Simulation summary

| Compound | Space group | Method | Remark | Calculated bandgap energy [eV] |
|---|---|---|---|---|
| KBa2NpO5 | Immm | HSE06 hybrid DFT | - | 2.99 |
| C4H4N6O7 | P-1 | HSE06 hybrid DFT | - | 4.02 |
| Rb2NaOBr | P4/mmm | HSE06 hybrid DFT | - | 2.24 |
| anhydrous calcium tartrate | C222_1 | HSE06 hybrid DFT | - | 6.54 |
| Ba3CaTc2N6 | P-3m1 | HSE06 hybrid DFT | - | 2.01 |
| Ca14Zn4Al12O35 | F23 | HSE06 hybrid DFT | - | 0.40 |
| K2PuSnS4 | P2/m | HSE06 hybrid DFT | HSE06 closes the semilocal gap, though in our runs on magnetic salts it nearly always widened so narrow a gap, so its electrons may have settled in another state | 0.00 |
| Na10EuSn12 | I-43m | HSE06 hybrid DFT | - | 1.03 |
| Pd5AlSb | P4/mmm | HSE06 hybrid DFT | - | 0.00 |
| CsNa2AgCl4 | Cmcm | HSE06 hybrid DFT | - | 4.74 |
| KAmSe2 | R-3m | HSE06 hybrid DFT | - | 1.01 |
| MnIrO4 | Pnc2 | HSE06 hybrid DFT | - | 0.19 |